Computed values

Formula, Space group, Case, Functional, Remark, Result
CdAlSbSe, R3m, lattice fixed to that of CdAlSbS, optB86b-vdW, -, theoretical min. direct gap 0.576 eV
WNi3In2, P4/mmm, -, TPSS, -, average DOS within approximately ±0.2 eV of the Fermi level 0.689 states/eV per atom
Sc2Au2C, R-3m, -, PET-OMat-S (machine-learned potential), -, lowest ω_opt(Γ) (< 0 if imaginary) 51.04 cm⁻¹
Cu3Au-type Pt3Pb, -, -, HSE, -, lowest ω_opt(Γ) (< 0 if imaginary) 84.37 cm⁻¹
LaTi2Ir2, Fmmm, -, vdW-DF-cx, -, average DOS within approximately ±0.4 eV of the Fermi level 0.905 states/eV per atom
Zr3Ti2Zn, P4/mmm, -, HSE, -, average volume per atom 19.9 Å^3/atom
HfAu2, I4/mmm, -, GGA-PBEsol, -, average volume per atom 17.9 Å^3/atom
CsBrF2, R-3m, -, DFT-LDA, -, theoretical min. direct gap 3.067 eV
TaMo2, P4/nmm, -, OFR2, -, theoretical electronic band gap 0.00 eV
TiAu3, Pm-3m, -, HSE, -, net magnetic moment μ 0.59 μB/atom
ScZr2Al, I4/mmm, -, PET-MAD-S 1.6 (machine-learned potential), -, compression modulus 75 GPa
3R-NbSe2, R3m, +1% biaxial strain in the (0001) plane, BEEF-vdW, -, average DOS within approximately ±0.2 eV of the Fermi level 1.004 states/eV per atom; avg. Fermi velocity vF 2.061 10⁵ m/s; strain energy per atom 2.305 meV per atom; mean in-plane normal stress in the tension-positive convention 1.631 GPa
ScGa2AlSb4, C2/m, -, DFT-LDA, -, average DOS within approximately ±0.2 eV of the Fermi level 0.517 states/eV per atom
CsRbH2Cl4, I422, -, HSE, doubtful, orientationally averaged effective hole mass (harmonic average) 1.727 m_0
ordered Cd0.25Zn0.25Hg0.5S0.25Te0.75, Amm2, -, GGA-PBEsol, -, Hill shear modulus 16.19 GPa; Young's modulus E in the Hill approximation 43.62 GPa; frequency of the highest optical mode at Γ in the computed cell 230.8 cm⁻¹; mixing enthalpy with respect to Amm2 CdHg3STe3 and Amm2 CdZn3STe3 2.478 meV per atom; ν_VRH 0.347; longitudinal wave velocity of the polycrystalline aggregate 3.184 km/s
TiSiO4, F-43m, +1.5% biaxial strain in the (001) plane, PBE0, -, theoretical min. direct gap 6.627 eV